Computed values

Calculations on the aqueous conversion of [Ti(C3H2O4)(OH)3(H2O)]⁻ (distorted octahedral, singlet, ligand bound by 2 carboxyl O) to [Ti(C3H2O4)(OH)3]⁻ (trigonal bipyramidal, singlet, ligand bound by 2 carboxyl O) (balanced by liquid water; ligand, in any protonation state: malonate) with r2SCAN-D4/SMD//B3LYP-D4 with no outer waters (remark: not checked against measurements) yield a standard Gibbs energy difference (products − reactants) at 25 °C of 2.2 kJ mol⁻¹.

Calculations on the vapor-phase elimination of atomic F from C$_{6}$F$_{12}$O to give CF$_{3}$CFC(O)CF(CF$_{3}$)$_{2}$ (parent molecule: perfluoro(2-methyl-3-pentanone)) with PBE0-D3(BJ)//ωB97X-D3(BJ) (remark: not checked against measurements) yield a bond dissociation energy (BDE) at 0 K of 4.30 eV.

Calculations on substitutional Ti on the Hf site adjacent to an O vacancy in monoclinic hafnium dioxide (space group P2$_{1}$/c) (charge +1, spin 1/2, on the O site with 3 Hf at a mean 2.08 Å, about C1 symmetry, nucleus: Hf with 6 O at 2.00 to 2.21 Å, 3.56 Å from the atom with the most spin) with r2SCAN on HSE06 geometries (remark: hardly checked against measurements for such a metal; the isotropic part lacks core polarization) yield a Hf-177 isotropic HFCC of -5.89 MHz and a ¹⁷⁷Hf anisotropic hyperfine parameter b (A∥ = a + 2b) of 1.26 MHz.

Calculations on CF$_{2}$ adsorbed on the fluorinated α-Al$_{2}$O$_{3}$(0001) surface with a bridging F density of 15.3 nm⁻² (0.73 intact molecules per nm²) with ωB97M-V//r2SCAN+rVV10 (remark: not checked against measurements) yield an E$_{ads}$ (negative for stable adsorption) of -0.16 eV.

Calculations on substitutional Al on the Nb site in B-niobia with r2SCAN yield a r$_{min}$(Al–O), charge state q = 0 of 1.79 Å, an Al dopant offset from the lattice site at q = 0 of 0.16 Å, a r$_{min}$(Al–O), charge state q = -1 of 1.84 Å, an Al dopant offset from the lattice site at q = -1 of 0.23 Å, a r$_{min}$(Al–O), charge state q = -2 of 1.85 Å and an Al dopant offset from the lattice site at q = -2 of 0.18 Å.

With PBEsol ΔSCF on HSE06 geometries, we obtain for a Si atom (bonded to 4 N at 1.74 to 1.91 Å; 4.0 Å from the defect's centre; 2.2 Å into the amorphous Si3N4 from the interface at the Ga face (0001) of GaN) at a Ga dangling bond (backed by three N) (charge +1; 1.1 Å into the GaN from the interface at the Ga face (0001) of GaN) in a stack of Si$_{3}$N$_{4}$/GaN structure with polar interfaces (remark: atoms' shifts narrowly missed their lab check; one small model of the interface; the frozen core made Si's shifts 12% too large in test molecules) a Si 2p CLS vs. mean BE inside defect-free a-Si$_{3}$N$_{4}$ of 0.82 eV, an initial-state term of the Si 2p XPS chemical shift, measured from the mean peak position within the amorphous Si$_{3}$N$_{4}$ layer of the model without the defect of 1.02 eV and a final-state relaxation component of the silicon 2p photoemission shift from the average line inside the amorphous Si$_{3}$N$_{4}$ before the defect is introduced of -0.20 eV.

Calculations on the reaction O-H* + MoOF4 → O-MoOF3* + HF at a full inhibitor layer of acetic acid (bound by AcOH + OH* → C2H3O2* + H2O; 3.4 per nm²) on amorphous SiO$_{2}$ surface bearing 4.1 OH groups per nm² (lateral cell area 1.45 nm², under 10 Pa of gas) with transition-state theory on rev-vdW-DF2//r2SCAN+rVV10 (remark: not checked against measurements; one patch of a glass that a learned potential made; the slab has a lower form; with estimated vibrations) yield a log10 of the site-normalised net rate (s⁻¹) at 250 °C, parallel reactions not considered of -9.8, a log10 of the site-normalised net rate (s⁻¹) at 400 °C, parallel reactions not considered of -7.8 and a log10 of the site-normalised net rate (s⁻¹) at 550 °C, parallel reactions not considered of -6.5.

Calculations on a Zn atom (bonded to 4 O at 1.89 to 2.08 Å) in InGaZnO$_{4}$ (amorphous, quench rate = 270 K/ps) (quenched sample no. 6, free of defects) with LAK on r2SCAN geometries (remark: such values missed their lab check; a learned potential made the glass; the sign means little, as η is near 1) yield a C_Q(⁶⁷Zn) of 34.6 MHz.

With r2SCAN+rVV10, we obtain for the reaction H* + H* → H2(g) (recombinative desorption) at two neighbouring top atoms (Ga-H and Ga-H) on H-covered GaN(0001), with one In atom in the nearest like top site that isn't bonded to the site (fractional H surface coverage 0.75, slab supercell with 1.05 nm² surface area per side) (remark: not checked against measurements) a reaction energy to the separated products of 2.41 eV.

With RPBE, we obtain for H diffusion along the Σ9 (114)[1-10] symmetric tilt grain boundary in bcc Mo (remark: the same calculation in r2SCAN missed its lab check) an interstitial H migration energy along [1$\bar{1}$0] of 0.24 eV and an interstitial H migration energy along [22$\bar{1}$] of 0.93 eV.

With RPBE, we obtain for Ni-site Cr impurity at the edge dislocation (b = 1/2⟨110⟩) in nickel (space group Fm$\bar{3}$m) (b = 1/2⟨110⟩, line direction ⟨112⟩, slip plane (111), defect spacing of 8.7 Å along the line) (remark: the guest's moment changes sign between sites or methods) a Hirshfeld magnetic moment of Cr in the bulk of 2.15 Bohr magnetons.

With ωB97X-D3(BJ), we obtain for gaseous YCl3(CO) (name: carbonyltrichloroyttrium) a ZPE correction of 0.274 eV, a min. harmonic vib. freq. of 28 1/cm and a highest vibrational frequency in the harmonic approximation of 2324 1/cm.

With r2SCAN + defect scattering theory, we obtain for a substitutional Te impurity in copper (space group Fm$\bar{3}$m) a residual resistivity per atomic percent in the dilute limit of 7.30 μΩ cm per at.%.

With optB88-vdW//rev-vdW-DF2, we obtain for Ru(10$\bar{1}$5) slab with a CO adsorbate layer (surface cell area 1.35 nm²) (remark: the surface itself rearranges; a forced packing, past saturation) an average adsorption energy per adsorbate at a coverage of 18.5 nm⁻² (negative if bound) of -1.07 eV.

With a mean-field microkinetic model on RPBE//rev-vdW-DF2 (worse than guessing on published processes), we obtain for WCl$_{6}$/SiHCl$_{3}$/H$_{2}$ thermal ALD of WSi$_{2}$ (dosed in that order) on Si-terminated t-WSi$_{2}$(112) (t = tetragonal) (doses: 10 Pa for 2 s then 100 Pa for 10 s then 100 Pa for 10 s, with 5 s purges) (remark: this model missed its lab check; some by-products' volatility is assumed; saturation is unsure, as dense layers rebuild the surface; no growth of WSi2; that may be false, as this functional puts deposition too far uphill; not yet steady) a net Si deposition per ALD cycle at 100 °C of -0.021 atoms/nm² and a net W deposition per ALD cycle at 100 °C of 0.00 atoms/nm².

Calculations on the gas-phase reaction GaH3(NH2Me) → GaH3 + MeNH2 with a collision-limit estimate on ωB97M(2)//PBE0-D3(BJ) (remark: not checked against measurements) yield a log10 of an upper bound on the high-pressure rate constant in s⁻¹ at 200 °C of 6.1, a log10 of an upper bound on the high-pressure rate constant in s⁻¹ at 300 °C of 8.0 and a log10 of an upper bound on the high-pressure rate constant in s⁻¹ at 400 °C of 9.3.